First-principles data

tetragonal strontium phosphide (Sr3P2) [I-42d, tetragonal], temperature: 600, bands: hse06, doping: 20 | Boltzmann transport with scattering in proportion to the density of states (r²SCAN's bands fitted to HSE06's, with spin-orbit coupling) | thermoelectric power for 10²⁰ electrons/cm³ at 600 K assuming a relaxation time inversely proportional to the density of states: -20 μV K⁻¹ | S (p = 10²⁰ cm⁻³, T = 600 K, τ⁻¹ ∝ DOS): 170 μV K⁻¹